{"compound": "PtFe4", "space_group": "R-3m, No. 166", "method": "r2SCAN", "largest atomic moment [μB]": 3.05, "magnetisation [T]": 2.22, "size of the spin polarisation at Fermi level [%]": 46, "lead of parallel spins over the best other order [meV per magnetic atom]": 135}
{"compound": "MnCr", "space_group": "Pm-3m, No. 221", "method": "r2SCAN", "magnetic moment [μB per atom]": 0.36}